D023 Al₃Hf in I4/mmm, Zr-on-Hf substitution (Zr_Hf), 25% Zr; rSCAN; electronic DOS in a window of about ±0.4 eV centered on the Fermi energy: 0.272 states/eV per atom